First-principles data

## GaLu3O6 (R3)
RPBE results
computed energy band gap: 3.74 eV

## O4TaY (P21), under biaxial strain of +0.5% in the (010) plane
HSE06@PBE results
computed energy band gap: 5.07 eV
observed: unstrained O4TaY (phase not stated): optical gap = 5.0 eV (luminescence excitation spectrum)

## O2SnZn (C2/m)
r2SCAN results
computed energy band gap: 0.00 eV

## N2OZr2 (I4/mmm)
PBEsol results
computed energy band gap: 1.53 eV

## InTe, two-dimensional crystal
PW91+SOC results
computed energy band gap: 1.22 eV

## AlBN2 (C2/m)
vdW-DF-C09 results
remark: doubtful: it relaxed to a cell whose proportions differ from the given one's by over 8%
computed energy band gap: 1.96 eV

## Ge8S3Se2Te3 (C2/m)
PBE0 results
computed energy band gap: 0.93 eV

## Lu2NbO8Ta (P2), under biaxial strain of +2.4% in the (010) plane
r2SCAN results
computed energy band gap: 3.89 eV

## BePdF6 (R-3), -3.6% biaxial strain in the (0001) plane
r2SCAN results
computed energy band gap: 1.87 eV

## ordered AlAs0.875Sb0.125 (Pm), +2% biaxial strain parallel to (001), zero out-of-plane strain
HSE06@PBE results
computed energy band gap: 1.78 eV

## BaBiHfNaO6 (P4/nmm)
HSEsol results
computed energy band gap: 3.02 eV

## O4RuTi (P-421m), under biaxial strain of +0.5% in the (100) plane
r2SCAN results
computed energy band gap: 0.00 eV